{"compound": "normal As–As bond in the vicinity of the GaAs(001)/Al2O3 interface (GaAs with As termination)", "system": "1.5 Å into the GaAs from interface 2, the lower As-terminated (001) face of GaAs against Al2O3, total charge 0, reaction: As-As + H2O → As-OH + H-As", "method": "HSE06 + transition-state theory with a kT/h prefactor", "remark": "one path at one site in one model; may include a change elsewhere in the stack; not checked against measurements", "log10 of the zero-point-corrected reverse rate per second (at 125 °C)": -6.2, "log10 of the zero-point-corrected reverse rate per second (at 400 °C)": 1.9}
{"compound": "amorphous In-Ga-Zn oxide (In:Ga:Zn = 1:4:1)", "system": "O atom (bonded to 2 Ga at 1.83 to 1.88 Å), defect-free, quenched sample 7", "method": "r²SCAN with semicore states", "remark": "such values missed their lab check; a learned potential made the glass", "quadrupole coupling C_Q of ¹⁷O [MHz]": 6.36}